Within r2SCAN+rVV10, SrCaIrSi [R3m] is found to have a computed band gap with spin-orbit coupling of 0.00 eV.

A randomly substituted solid solution of Cu1.875Au0.125O [Pn-3m] was studied in HSE06, where its computed band gap with spin-orbit coupling equals 1.83 eV, its computed gap bowing equals 0.65 eV and its bowing with spin-orbit coupling equals 0.54 eV.

A random alloy of ZnGaRhO4 [Fd-3m] was studied in HSE06, where its computed band gap with spin-orbit coupling equals 3.44 eV.

Within HSE06, a randomly substituted solid solution of W0.119Mo0.881S2 [P63/mmc] is found to have a computed band gap with spin-orbit coupling of 1.45 eV, a least direct gap at the points calculated of 2.15 eV, a computed gap bowing of 0.25 eV and a bowing with spin-orbit coupling of 0.33 eV.